First-principles data

When O5SbTa [I4mm] (at 5 gigapascals) is calculated with PET-OMat-S (machine-learned potential), the mean atomic volume is 18.1 Å³ per atom.
When Hf2O8SnZr [I-42m] is calculated with r²SCAN, the mean atomic volume is 11.2 Å³ per atom.
When AgCo [Cmmm] is calculated with GGA-PBE, the mean atomic volume is 14.7 Å³ per atom.
When GeNi6Pt2Si7 [Pm] (at 10 gigapascals) is calculated with PET-OMAD-S (machine-learned potential), the mean atomic volume is 12.1 Å³ per atom.
We ran PET-OMat-S (machine-learned potential) on CoGeMn [P63/mmc] (biaxial ε∥ = -2%, (0001) plane) and found that its mean atomic volume is 12.0 Å³ per atom.
We ran GGA-PBE on GeHf2Ni2Si3 [Pm] (-1% strain applied along the [100] axis) and found that its mean atomic volume is 16.4 Å³ per atom.
We ran GFN1-xTB (tight binding) on Si7Sn [P-43m] and found that its mean atomic volume is 23.0 Å³ per atom.
When Mg3O8Pb5 [Imm2] is calculated with GGA-PBEsol, the mean atomic volume is 18.7 Å³ per atom.
When Se4SnTi [P-3m1] is calculated with PBE+D3(BJ), the mean atomic volume is 23.2 Å³ per atom.
When AuGaSe2 [R3m] is calculated with GGA-PBE, the mean atomic volume is 26.6 Å³ per atom.
When MnNiCo2 [P4mm] is calculated with MEAM (force field), the mean atomic volume is 11.3 Å³ per atom.
When Hf2O6Zr [Immm] is calculated with SevenNet-l3i5 (machine-learned potential), the mean atomic volume is 11.1 Å³ per atom.